Calculated properties

Calculations on the mean spectrum of 8 random O atoms in low-density amorphous InGaZnO4 (4.75 g/cm³) (defect-free, quenched sample 5, 1 eV broadening, energy scale calibrated to ZnO's measured peak) with r²SCAN with half a core hole (remark: such values missed their lab check; a learned potential made the glass) yield an O K-edge absorption threshold (taken at a cross-section of 0.25 Mb) of 532.18 eV, a center of mass of the O K-edge XAS spectrum between 528 and 548 eV of 538.98 eV and an energy of the sole O K-edge XANES peak of 536.2 eV.